Simulation summary

1. La$_{2}$PSb (P4/mmm): TM density of states within about 0.2 eV of the Fermi level 0.102 states/eV per atom